According to ωB97M-V//ωB97X-D3(BJ), gaseous InCl(OH2) (name: aquachloroindium) has a change in cation energy upon geometry optimization from the neutral structure of -0.58 eV and a ΔE for relaxation of the anion from the neutral geometry to a weakly bound fragment complex of -0.34 eV.
According to r²SCAN on r²SCAN+rVV10 geometries, a Cl atom (no bond to the surface; accepting 5 H bonds from N) of reacted HCl (split into Cl (with no bond to the surface) and H (on N)) on β-Si3N4(0001) with 6.0 NH2 and 6.0 NH per nm² (coverage 0.67 per nm²) (remark: other products may be lower) has a ground-state q_Bader(Cl) of -0.78 e, a Bader charge of Cl with the core hole (hole charge included) of 0.02 e and an adsorbate's uptake of Bader electrons in response to core ionisation (overstates the charge transfer) of 0.20.
At the r²SCAN ΔSCF on r²SCAN+rVV10 geometries level, a surface Ir atom (bonded to 9 Ir, and to W of the adsorbate; level with the adsorbate-free surface's top heavy atom; one of 3 alike) beside the adsorbed product of the step W(CO)5* → W(CO)4* + CO* (earlier: W(CO)6 dissociates at its bond to CO) on clean Ir(111) (adsorbed at a surface density of 0.98 × 10¹⁴ per cm²) (remark: its lab check passed, but had no case like this; the product may have lower forms) shows a binding energy of the Ir 4f7/2 photoemission line (zero at the Fermi level, calibrated using one measured line) of 60.49 eV, an Ir 4f7/2 binding energy shift relative to the substrate peak of -0.32 eV, an initial-state contribution to the Ir 4f7/2 core-level shift relative to the substrate peak of -0.38 eV and an Ir 4f7/2 final-state shift vs. the substrate line of 0.06 eV.
At the DFT (PBEsol) level, S atom adsorption on the (111) surface of elemental silver (Ag) (space group Fm-3m) (vicinal (332) face without reconstruction, 13.2 Å terraces separated by close-packed B ledges (triangular microfacets), one S per 8.6 Å of ledge, occupying an fcc hollow at the centre of the terrace and bonding to 3 terrace Ag) shows a Δz above the unrelaxed top layer of the terrace of 1.64 Å and a d_min(S-Ag) of 2.40 Å.
At the rev-vdW-DF2 level, CH3NH(ads) → CH2NH(ads) + H(ads) on Ti5Si3(0001) with mixed Si/Ti termination (remark: not checked against measurements; the program warned about an electronic state) shows a reaction energy relative to isolated adsorbed species, without coadsorbate interactions of -0.96 eV.
At the ωB97M-V//ωB97X-D3(BJ) level, the unimolecular decomposition SnHCl2⁻ → Cl + SnHCl⁻ in vacuum (remark: not checked against measurements) shows a dissociation energy at 0 K of 4.30 eV.
At the r²SCAN+rVV10 level, an uncharged 180° domain wall in an SnS-type monolayer of SnSe (at +4% strain along the armchair axis with the other axis held, started on a row with an upper metal, two walls per 10 cells) (remark: not checked against measurements; the wall may be at a saddle, and functionals differ widely) shows a DW energy E_DW (negative if the striped state is preferred) of 74.73 meV/Å, a wall width (from the steepest gradient between rows) of 5.8 Å and a polar displacement ratio u_max/u_0 (peak between walls over uniform layer) of 0.99.
According to hybrid DFT (HSE06), tetragonal (P42/nmc) ZrO2 with Si on 3.12% of the cation sites and uncompensated vacancies on 3.12% of the O sites (stress-free, one quasi-random Zr31SiO62 cell) (remark: not checked against measurements) has a calculated band gap (counting any defect levels) of 2.1 eV.
At the DFT (r2SCAN) level, wurtzite Al0.75Sc0.25N co-doped with Si on 2.08% of cation sites and C on 2.08% of anion sites (single-domain, fully relaxed Al35Sc12SiCN47 supercell, one special quasi-random structure) (remark: not checked against measurements) shows a piezoelectric tensor element e33 of 2.23 C m⁻², a piezoelectric tensor element e31 of -0.71 C m⁻², a piezoelectric tensor element e15 of -0.25 C m⁻² and an effective thin-film piezoelectric coefficient e31,f of -1.85 C m⁻².
At the r²SCAN+rVV10 level, the etch step *NbOF2 + *F → NbOF3(g) (the Nb is an adatom, and takes F from the terrace) on Nb(110) with a terrace F coverage of 3.3 nm⁻² (A = 1.23 nm² per surface cell) (remark: its electronic state is in doubt) shows a Nb-F separation at the saddle point (bond formed in the reaction) of 2.16 Å, a r‡(Nb-F), shorter of two cleaved bonds of 2.79 Å, a Nb–F distance at the saddle point, longer of two bonds broken by the reaction of 3.49 Å and a lower bound on the magnitude of the transition-state imaginary frequency of 67 1/cm.
At the CCSD(T)//ωB97X-D3(BJ) level, the gas-phase dissociative ionization e⁻ + HNEt2 → NEt2 + H⁺ + 2 e⁻ (parent molecule: diethylamine) shows an E_th (thermochemical, 0 K) of 17.57 eV.
According to HSE06 (partly with r²SCAN force constants) + T-matrix and Boltzmann transport, Si substituting for Ga (SiGa) in cubic gallium(III) phosphide (charge state +1, free-carrier scattering neglected, defect concentration 1 × 10²⁰ cm⁻³) (remark: the same calculation in r2SCAN missed its lab check on dopants that give free carriers; the defect's scattering is probably a little low) has a κ_L (300 K, defect IFC perturbation only) of 97.5 W m⁻¹ K⁻¹.
According to PBE0-D3(BJ)//ωB97X-D3(BJ), the gas-phase pre-insertion complex of NbBr5 and SiCl2 leading to Nb(SiBrCl2)Br4 (singlet spin state) (remark: not checked against measurements) has a H_rel (298 K, separated reactants as zero) of -79.0 kJ/mol.
At the rev-vdW-DF2 level, the reaction NbH3* → NbH2* + H* on Si-terminated NbSi2(10-12) (remark: this method missed its lab check; the surface itself rearranges; no saddle, and the path may rise further) shows an E_a along the proposed path (from the adsorbed reactant) of 0.09 eV.
According to B2GP-PLYP-D3(BJ)//ωB97X-D3(BJ), the electron-induced dipolar dissociation of gaseous SiHFClBr into Cl⁻ and SiHFBr⁺ (remark: not checked against measurements) has an E_th (thermochemical, 0 K) of 9.12 eV.
According to B3LYP-D4/C-PCM with 12 explicit outer waters, [IrCl(OH)(H2O)4]+ in water (six-coordinate octahedral, total spin 0) has a mean Ir–Cl bond distance of 2.361 Å, a mean Ir–O(hydroxo) distance of 2.041 Å, a mean Ir–O(H2O) bond length of 2.087 Å, a total number of HBs donated to the outer solvating waters of 9 and a number of hydrogen bonds donated to the solute by outer-shell water molecules of 5.
According to HSE06 on r²SCAN geometries, an O atom (bonded to 2 In and 1 Zn; 3.57 Å from the defect) at an O vacancy (charge +2; the missing O was bonded to 1 In, 1 Ga and 1 Zn; nearest metals In at 2.3 Å, Zn at 2.4 Å, Ga at 2.8 Å, In at 3.1 Å and Ga at 3.4 Å) in InGaZnO4 (amorphous, low density, 5.24 g/cm³) (remark: such values missed their lab check; a learned potential made the glass; the sign means little, as η is near 1) has a C_Q(¹⁷O) of 5.00 MHz.
According to ωB97M-V//ωB97X-D3(BJ), gaseous GaMe2(tBu) (name: (tert-butyl)dimethylgallium) (remark: the ion is at best metastable) has a Ga 4p character of the added electron's orbital in the geometry-optimised anion of 58 %, a Ga 4s character of the added electron's orbital in the geometry-optimised anion of 14 %, a C 2p character of the added electron's orbital in the geometry-optimised anion of 8 %, a H 1s character of the added electron's orbital in the geometry-optimised anion of 8 %, a fraction of the relaxed anion's excess-electron orbital outside the occupied free-atom shells of 9 % and an RMS radius of the excess-electron orbital in the relaxed anion of 2.3 Å.
According to HSE06 (partly with r²SCAN force constants) + T-matrix and Boltzmann transport, Ru substituting for B (RuB) in cubic boron arsenide (space group F-43m) (q = +1, no scattering by free electrons or holes) (remark: the same calculation in r2SCAN missed its lab check on dopants that give free carriers; from a small supercell, whose images affect the defect strongly) has a κ_L at 300 K with 1 × 10¹⁷ defects/cm³ of 1590 W m⁻¹ K⁻¹, a κ_lat(300 K) at a defect concentration of 1×10¹⁸ cm⁻³ of 1340 W m⁻¹ K⁻¹, a lattice thermal conductivity at 300 K for a defect concentration of 1 × 10¹⁹ cm⁻³ of 607 W m⁻¹ K⁻¹, a lattice contribution to the thermal conductivity at 300 K with 1 × 10²⁰ defects per cm³ of 159 W m⁻¹ K⁻¹ and a κ_L at 300 K with 1 × 10²¹ defects/cm³ of 48.3 W m⁻¹ K⁻¹.
At the DFT (r2SCAN) level, fluorine at the coincidence-lattice interface of molybdenum (110) with the titanium-terminated (111) face of TiN (most stable interstitial site, solute density one per 0.98 nm², cells matched 14:13 at the surfaces, in-plane twist 0.8°, TiN strains 0.2% and -2.7%) (remark: not checked against measurements; an idealized interface, with no sites tried inside the TiN) shows an E_seg relative to a substitutional site in bulk Mo (negative if bound) of -3.04 eV.
At the harmonic transition-state theory on RPBE//rev-vdW-DF2 level, dissociation of adsorbed SiClF3 into SiClF2* and F* on Si-terminated t-WSi2(112) (tetragonal) (remark: the reactant is unbound in this method, so this means little) shows a log10 of the forward rate constant in s⁻¹ at 200 °C of 2.4, a log10 of the forward rate constant in s⁻¹ at 300 °C of 4.0 and a log10 of the forward rate constant in s⁻¹ at 400 °C of 5.2.
According to RPBE on r²SCAN+rVV10 geometries, clean Ru(10-10) has a work function Φ of 4.6 eV.
At the LAK on r²SCAN geometries level, an In atom (neighbours O at 2.16, 2.17, 2.20, 2.24, 2.37 and 2.46 Å; nearest metal In at 3.08 Å; 5.22 Å from the defect) at an O vacancy (charge +1; the missing O was bonded to 2 In and 2 Ga; nearest metals Ga at 1.9 Å, In at 2.0 Å, In at 2.6 Å, Ga at 2.7 Å and Zn at 3.0 Å) in amorphous indium gallium zinc oxide with an atomic ratio of In:Ga:Zn = 2:3:1 (remark: a learned potential made the glass; this form is never the stable one in HSE06) shows a l = 0 component of the spin population in the atom's PAW augmentation sphere of 0.001 electrons, a p-electron spin moment of the atom within its PAW sphere of 0.000 electrons and an on-site d spin population (PAW sphere) of 0.000 electrons.
According to DFT (r2SCAN), Ge (Fd-3m) doped with 0.463 at.% substitutional Sb (2.0×10²⁰ cm⁻³) (periodic charge-neutral doping, pristine r2SCAN lattice constants, SOC not included, using the L-valley conduction band edge) (remark: not checked against measurements) has a host-core-aligned shift of the valence band maximum (VBM) with doping of -0.017 eV, a spectral weight retained by the valence band edge of 100 %, an atom-projected weight of Sb at the valence band edge E_V of 0.6 %, a conduction-band shift ΔE_c relative to the undoped crystal, aligned at the host cores of -0.020 eV, a band-unfolding weight of the CBM state of 100 % and an antimony character of the conduction band edge of 0.9 %.